formula & system & functional & O–O distance at the saddle point, bond broken by the reaction [Å] & lower bound on the imaginary frequency of the transition state [cm^-1] \\
\hline
Si(100)-(2×1), with one H on each dimer atom & etch step H2O2(g) → H2O (near the surface, with no covalent bond to it) + O (on its neighbour Si), with the surface's Si-Si parted (the first reaction of H2O2 near the C-Si dimer bond of (*Si)2(*SiH)CH; C in place of the reacting Si atom), 1.18 nm² cell & r²SCAN+rVV10 & 1.72 & 592 \\